First-principles data

reaction Mo((CH3)3CN)2(N(CH3)2)2(g) + 3 CH3CH(CH3)OH(g) → Mo(s) + 3 CH3C(CH3)O(g) + 4 CH3NCH2(g) + 4 CH4(g); ωB97M(2) with measured sublimation enthalpies (remark: the same calculation in ωB97M-V missed its lab check); reaction enthalpy at 298 K 3.21 eV
reaction 1/2 [RuCl4]2(g) + 4 HI(g) → Ru(s) + 2 I2(g) + 4 HCl(g); ωB97M(2) with measured sublimation enthalpies (remark: the same calculation in ωB97M-V missed its lab check); reaction enthalpy at 298 K -1.73 eV
reaction IrCp(CO)2(g) + 29/2 H2O2(g) → Ir(s) + 7 CO2(g) + 17 H2O(g); ωB97M-V with measured sublimation enthalpies (remark: this method missed its lab check); reaction enthalpy at 298 K -48.45 eV
the reaction RhH(PF3)4(g) + 2 O2(g) → Rh(s) + 4 POF3(g) + 1/2 H2(g); CCSD(T) with measured sublimation enthalpies; reaction enthalpy at 298 K -10.64 eV